Computed values

When the band of the O-H stretch of weakly hydrogen-bonded OH bonded to Si (the higher in wavenumber of 2 such; 2 modes per cell) at the reacting site before the step O-H* + SiH3(NiPr2) → O-SiH3* + HNiPr2 on α-cristobalite SiO2(101) surface with 4.9 single silanol groups per nm² (cell covering 1.6 square nanometres) is calculated with DFT-PBEsol (remark: not checked against measurements; rough, from few k-points), the infrared intensity (per cell, summed over both in-plane directions) is 790 km/mol.